Computed values

crystal  symmetry  functional  result  experiment
Ba2Cu2TeSF2  P4mm  r2SCAN shifted to the HSE06 gap  refractive index at 589 nm (across c) 2.57; refractive index at 589 nm (along c) 2.38  -
FrAlPo2  C2/c, no. 15  r2SCAN+rVV10 shifted to the HSE06 gap  refractive index at 589 nm (nearly perpendicular to the bc plane) 2.63; refractive index at 589 nm (along b) 2.76; refractive index at 589 nm (at 10° from c) 2.82  -
La3Ta2N5Se2  I4/mmm  r2SCAN shifted to the HSE06 gap  refractive index at 589 nm (across c) 3.47; refractive index at 589 nm (along c) 3.32  -
RbNa2AgO2  Pnnm, no. 58  r2SCAN shifted to the HSE06 gap  refractive index at 589 nm (along a) 1.91; refractive index at 589 nm (along b) 1.96; refractive index at 589 nm (along c) 1.87  -
Ca2FeAlO5  Pnma, no. 62  r2SCAN+U shifted to the HSE06 gap  refractive index at 589 nm (along a) 1.91; refractive index at 589 nm (along b) 2.02; refractive index at 589 nm (along c) 1.89  Ca2FeAlO5 (brownmillerite, Ima2): refractive index = 2.01
Mg3In2S6  P3m1, no. 156  r2SCAN+rVV10 shifted to the HSE06 gap  refractive index at 589 nm (across c) 2.43; refractive index at 589 nm (along c) 2.52  -
Na3BiCl6  C2, no. 5  r2SCAN+rVV10 shifted to the HSE06 gap  refractive index at 589 nm (nearly perpendicular to the ab plane) 1.82; refractive index at 589 nm (at 6° from a) 1.85; refractive index at 589 nm (along b) 1.85  -
Ag2MgTiS4  I-4, no. 82  r2SCAN shifted to the HSE06 gap  refractive index at 589 nm (across c) 2.80; refractive index at 589 nm (along c) 2.71  -
CsVO3  Pbcm, no. 57  r2SCAN shifted to the HSE06 gap  refractive index at 589 nm (along a) 1.92; refractive index at 589 nm (along b) 1.91; refractive index at 589 nm (along c) 1.79  -
Li3BaCrN3  R-3  r2SCAN shifted to the HSE06 gap  refractive index at 589 nm (across c) 3.52; refractive index at 589 nm (along c) 2.16  -
Be2Sn2AsP3  C2  r2SCAN shifted to the HSE06 gap  refractive index at 589 nm (at 13° from a) 3.43; refractive index at 589 nm (along b) 3.63; refractive index at 589 nm (at 13° from c) 3.66  -
Al2Te5  Cmc21, no. 36  r2SCAN+rVV10 shifted to the HSE06 gap  refractive index at 589 nm (along a) 5.06; refractive index at 589 nm (along b) 3.22; refractive index at 589 nm (along c) 3.84  -
CsCr3S5  C2/m, no. 12  r2SCAN shifted to the HSE06 gap  refractive index at 589 nm (along a) 3.14; refractive index at 589 nm (perpendicular to the ab plane) 3.26; refractive index at 589 nm (along b) 3.45  -
LiBaLaSe3  Cmcm, no. 63  r2SCAN+rVV10 shifted to the HSE06 gap  refractive index at 589 nm (along a) 2.58; refractive index at 589 nm (along b) 2.48; refractive index at 589 nm (along c) 2.51  -
CaAl2Te4  P4/nbm, no. 125  r2SCAN+rVV10 shifted to the HSE06 gap  refractive index at 589 nm (across c) 2.89; refractive index at 589 nm (along c) 3.17  -
AsS5Cl  P1, no. 1  r2SCAN+rVV10 shifted to the HSE06 gap  refractive index at 589 nm (nearly perpendicular to the bc plane) 2.15; refractive index at 589 nm (at 21° from b) 2.32; refractive index at 589 nm (at 14° from c) 2.53  -